Simulation summary

Task: estimate the ωB97X-D3(BJ) result for gaseous YCl3(py)⁺ (doublet, cation of: trichloro(pyridine)yttrium).
Answer: Hirshfeld charge of the yttrium atom 0.84 e, least positive Hirshfeld partial charge among the chlorine atoms -0.24 e, maximum Hirshfeld atomic charge q_max(Cl) -0.02 e, q_Hirshfeld(C5H5N) 0.44 e, Hirshfeld spin population on the Y atom 0.01 and minimum Hirshfeld spin population on any Cl atom 0.00

Q: What does DFT (PBEsol) give for a lattice vacancy complexed with a substitutional vanadium dopant in hcp Co (#194) (at the global minimum of its migration energy profile)?
A: The on-site magnetic moment of the solute is -1.1 μB and the defect-induced magnetic moment change ΔM is -6.6 μB.

Task: estimate the binary-encounter-Bethe (BEB) theory on G0W0 levels//ωB97X-D3(BJ) result for gaseous Mo(iPr)Cl5 (name: pentachloro(isopropyl)molybdenum) (remark: not checked against measurements).
Answer: maximum total ionisation cross section by electron impact 31.9 Å² and electron energy at which the ionization cross section peaks 68 eV

Task: estimate the HSE06 on r²SCAN geometries result for crystalline BAs (F-43m) containing 3.12 Ge_As impurities per hundred As sites (1.1×10²¹ cm⁻³) (non-SOC calculation, ordered array of neutral impurities, host at its undoped r2SCAN lattice constants) (remark: this method missed its lab check).
Answer: optical effective mass of the valence-band holes 0.354 m₀ and unscreened free-carrier plasma energy 2.11 eV

Task: estimate the binary-encounter-Bethe (BEB) theory on G0W0 levels//ωB97X-D3(BJ) result for gaseous NbO2Br (name: bromodioxoniobium) (remark: not checked against measurements).
Answer: 12 eV total electron ionisation (EI) cross-section 0.262 Å², 15 eV total electron ionisation (EI) cross-section 1.82 Å², 20 eV total electron ionisation (EI) cross-section 4.56 Å², 30 eV total electron ionisation (EI) cross-section 8.03 Å², 50 eV total electron ionisation (EI) cross-section 10.9 Å² and 70 eV total electron ionisation (EI) cross-section 11.6 Å²

Q: What does LAK on r²SCAN geometries give for an O atom (bonded to 2 Ga and 2 Zn; 3.37 Å from the defect) at interstitial H (charge +1; as a hydroxyl; nearest metals Ga at 2.4 Å, Ga at 2.4 Å, Ga at 2.7 Å, In at 3.1 Å and Ga at 3.1 Å) in non-crystalline In–Ga–Zn oxide with [In]:[Ga]:[Zn] = 1:4:1 (remark: such values missed their lab check; a learned potential made the glass)?
A: The C_Q(¹⁷O) is 4.68 MHz.

Task: estimate the r²SCAN on HSE06 geometries result for Si substituting for Hf complexed with La substituting for Hf in ordered Hf0.5Zr0.5O2 (#7) (polar orthorhombic phase, Hf and Zr in alternate (001) planes, charge 0, spin 1/2, about C1 symmetry, nucleus: O with 1 O at 2.09 Å, 1 Hf at 2.14 Å and 2 Zr at 2.17 to 2.26 Å, with the most spin) (remark: a lower, rearranged state exists; in a test radical the isotropic part was over 25% off the all-electron value).
Answer: ¹⁷O Fermi contact term -104 MHz and uniaxial hyperfine constant b of the oxygen-17 nucleus (A∥ = a + 2b) -93.7 MHz

Task: estimate the transition-state theory on RPBE//r²SCAN+rVV10 result for the reaction AsH3(g) → AsH2* + H* (dissociative adsorption; AsH2 goes to the Ga atom and H to the Bi atom) at two bonded surface atoms (bare Ga and bare Bi) on unpassivated clean GaAs(110) surface (surface supercell of 1.35 nm²) (remark: r2SCAN+rVV10 missed its lab check on barriers).
Answer: base-10 logarithm of the per-site rate (s⁻¹, per free site) of barrier crossing from the gas at 1 Torr and 400 °C -4.8, base-10 logarithm of the per-site rate (s⁻¹, per free site) of barrier crossing from the gas at 1 Torr and 550 °C -3.4 and base-10 logarithm of the per-site rate (s⁻¹, per free site) of barrier crossing from the gas at 1 Torr and 700 °C -2.3

Q: What does r²SCAN ΔSCF give for Be on B's site next to Be on B's site in BN (F-43m) (charge 0, atom: N with 3 B at 1.52 to 1.54 Å and 1 Be at 1.62 Å, 1.6 Å from the defect) (remark: such values missed their lab check; the ground state's spin is unsure)?
A: The initial-state N 1s binding-energy shift with respect to the pristine crystal is -1.21 eV.

Q: What does PBEsol on HSE06 geometries give for W on Ga's site in zinc-blende GaP (F-43m) (charge +1, spin 1, about Td symmetry)?
A: The combined contribution of all gallium atoms to the net spin magnetisation is 0.37 electrons, the combined contribution of all phosphorus atoms to the net spin magnetisation is 0.37 electrons and the combined contribution of all tungsten atoms to the net spin magnetisation is 1.26 electrons.

Task: estimate the HSE06 hybrid DFT result for C interstitial near the amorphous HfO2/amorphous InGaZn4O7 interface (1.1 Å into the amorphous InGaZn4O7 from interface 2, bonded to 3 O at charge +4, bonded to 1 In + 2 O at charge 0) (remark: one site in one model; one charge is only metastable; the glass itself may hold the carrier; includes a wider rearrangement of the stack; the defect moves or rebonds away from this site; not converged with the cell's size; an unsure charge correction; its depth differs with its charge; this method missed its lab check; includes rebonding).
Answer: configuration coordinate displacement ΔQ for the +4/0 transition 46.0 amu^½ Å

Task: estimate the HSE06 ΔSCF on r²SCAN geometries result for a Ga atom (neighbours O at 1.82, 1.85 and 1.94 Å; H at 1.63 Å; nearest metal Ga at 2.92 Å; 1.63 Å from the defect) at an O vacancy holding two H (charge 0; as two H on metals; the missing O was bonded to 2 Ga and 1 Zn; nearest metals Ga at 1.8 Å, Zn at 2.0 Å, Zn at 3.0 Å, Zn at 3.1 Å and Ga at 3.2 Å) in amorphous Ga-Zn mixed oxide with a molar Ga-to-Zn ratio of 1:1 (remark: not checked against measurements; a learned potential made the glass; includes a lasting rearrangement of the glass).
Answer: ΔBE(Ga 2p) relative to the Ga mean in the defect-free film 0.08 eV